| crystal | symmetry | case | theory | remark | result |
|---|---|---|---|---|---|
| Ca2Zn7In | P-4m2, #115 | point defect Ni_Zn (site 3 of 5), x_Ni = 7.14% | LDA | - | near-Fermi-level density of states (DOS, window half-width ≈ 0.4 eV) 0.477 states/eV per atom |
| NbMoS2Se2 | Imm2, #44 | point defect As_S (next to 3 Nb), substituted fraction x = 1/8 | rVV10 | - | near-Fermi-level density of states (DOS, window half-width ≈ 0.4 eV) 0.438 states/eV per atom |
| MnAu4Al2 | I4/mmm, #139 | neutral point defect V_Mn, 28-atom host supercell | PBEsol | - | near-Fermi-level density of states (DOS, window half-width ≈ 0.4 eV) 0.447 states/eV per atom; spin polarization near the Fermi level -4.53 %; maximum local spin moment 3.635 Bohr magnetons |
| Rh4Sn3As | Pm | - | PBEsol | - | near-Fermi-level density of states (DOS, window half-width ≈ 0.4 eV) 0.448 states/eV per atom |
| K3TiTa2O9 | P-3m1, #164 | neutral point defect Ti_Ta, 30-atom host supercell | HSE06 | - | near-Fermi-level density of states (DOS, window half-width ≈ 0.4 eV) 0.370 states/eV per atom |
| IrRhZnAl | F-43m, #216 | point defect Ag_Rh, substituted fraction x = 1/8 | LDA | - | near-Fermi-level density of states (DOS, window half-width ≈ 0.4 eV) 0.270 states/eV per atom |
| Zr6InAl | Pm-3, #200 | neutral point defect V_In, 32-atom host supercell | r2SCAN+SOC | - | near-Fermi-level density of states (DOS, window half-width ≈ 0.4 eV) 1.105 states/eV per atom |
| MnPd4Cu3 | P4/mmm | - | N12 | not the ground state | near-Fermi-level density of states (DOS, window half-width ≈ 0.4 eV) 0.400 states/eV per atom; spin polarization near the Fermi level 5.15 %; maximum local spin moment 3.800 Bohr magnetons |
| Pt7Ni5 | P2/m, #10 | neutral point defect V_Pt (next to 2 Ni and 10 Pt), 24-atom host supercell | r2SCAN | - | near-Fermi-level density of states (DOS, window half-width ≈ 0.4 eV) 1.006 states/eV per atom; spin polarization near the Fermi level -48.61 %; net spin magnetization integrated over the cell 13.29 Bohr magnetons; maximum local spin moment 1.081 Bohr magnetons |
| CaHf3Pd12 | P4/mmm | - | PBEsol | - | near-Fermi-level density of states (DOS, window half-width ≈ 0.4 eV) 0.329 states/eV per atom |
| TiMoSiC3 | P3m1, #156 | neutral point defect V_Mo (site 2 of 2), 48-atom host supercell | HSE06 | - | near-Fermi-level density of states (DOS, window half-width ≈ 0.4 eV) 0.196 states/eV per atom |
| CrPdAs | Pnma, #62 | - | HSE06 | - | near-Fermi-level density of states (DOS, window half-width ≈ 0.4 eV) 0.250 states/eV per atom; spin polarization near the Fermi level 8.04 %; maximum local spin moment 3.638 Bohr magnetons |